HSE06+D3 run on C4Cl3CoO4Ge (R3), on the lattice of C4Cl3CoO4Sn finished: average nearest-neighbor distance = 1.502 Å, average distance from the Ge site to its 4 nearest neighbors = 2.201 Å